Simulation summary

Within r2SCAN meta-GGA, MgNbAu2 [P4/mmm] is found to have a bulk modulus B0 of 131 GPa.
TiWNi6 [#187] was studied in r2SCAN meta-GGA, where its heat of formation equals -0.24 eV atom⁻¹.
Ba2ScPd3Sb4 [#115] was studied in r2SCAN+rVV10, where its (ρλ)_max (worst transport axis) equals 107 ×10⁻¹⁶ Ω m².
Within r2SCAN+rVV10, Yb3P2S8 [#164] is found to have a heat of formation of -1.27 eV atom⁻¹.